Computed values

ordered GaP₀.₅Sb₀.₅ [P-4m2], Ge_P, 1 in 8 by PBE => unit-cell edge length a 4.141 angstrom, length of lattice vector c 5.909 angstrom, mean dopant-site bond length (CN = 4) 2.492 angstrom, volume change per atom 0.584 %